DFT results

At the PBE+D3(BJ) level, ScTaSb2Cl2 (No. 10) shows an average nearest-neighbor distance at the 5-coordinate Sb site of 2.993 Å.
At the GGA-PBEsol level, Sc2SbFeO6 (No. 8) shows an average nearest-neighbor distance at the 5-coordinate Sb site of 2.176 Å.